Computed values

Tl2VCl5 [P4/mmm] by r2SCAN+U+rVV10 -> nearest-neighbour V–Cl distance 2.36 Å, nearest-neighbour Tl–Cl distance 3.41 Å
C14H28CoN2O12 [P-1] by r2SCAN+U+rVV10 -> nearest-neighbour H–O distance 0.98 Å, nearest-neighbour H–C distance 1.08 Å, nearest-neighbour C–O distance 1.26 Å, nearest-neighbour N–C distance 1.33 Å, minimum C–C interatomic distance 1.38 Å, nearest-neighbour Co–O distance 2.08 Å
intermetallic Ca2Au3 [Immm] by r²SCAN -> minimum Au–Au interatomic distance 2.78 Å, nearest-neighbour Ca–Au distance 3.03 Å
Ra2La4CuPtO10 [Cmmm] by r2SCAN+U -> nearest-neighbour Cu–O distance 1.96 Å, nearest-neighbour Pt–O distance 2.01 Å, nearest-neighbour La–O distance 2.35 Å, nearest-neighbour Ra–O distance 2.97 Å
intermetallic ScCu5Sn2 [P4/mmm] by r²SCAN -> minimum Cu–Cu interatomic distance 2.62 Å, nearest-neighbour Cu–Sn distance 2.62 Å, nearest-neighbour Sc–Cu distance 2.81 Å
intermetallic SrCu4Al8 [I4/mmm] by r²SCAN -> nearest-neighbour Cu–Al distance 2.57 Å, minimum Cu–Cu interatomic distance 2.57 Å, minimum Al–Al interatomic distance 2.66 Å, nearest-neighbour Sr–Al distance 3.10 Å
nickel gold silicide (Ni2AuSi4) [R-3m] by r²SCAN -> nearest-neighbour Ni–Si distance 2.28 Å, nearest-neighbour Ni–Au distance 2.53 Å
intermetallic Mg2IrPt [P4/mmm] by r²SCAN -> nearest-neighbour Mg–Ir distance 2.67 Å, nearest-neighbour Mg–Pt distance 2.71 Å
EuHfRh2 [P4/mmm] by r²SCAN -> nearest-neighbour Hf–Rh distance 2.75 Å, nearest-neighbour Eu–Rh distance 3.14 Å
intermetallic In2Bi [Cmcm] by r2SCAN+rVV10 -> nearest-neighbour In–Bi distance 3.09 Å, minimum In–In interatomic distance 3.09 Å
Gd3YC2Te2 [P3m1] by r²SCAN -> nearest-neighbour Gd–C distance 2.60 Å, nearest-neighbour Y–C distance 2.60 Å, nearest-neighbour Y–Te distance 3.12 Å, nearest-neighbour Gd–Te distance 3.15 Å
intermetallic ScHfCuZn [F-43m] by r²SCAN -> nearest-neighbour Hf–Cu distance 2.83 Å, nearest-neighbour Sc–Cu distance 2.83 Å, nearest-neighbour Sc–Zn distance 2.83 Å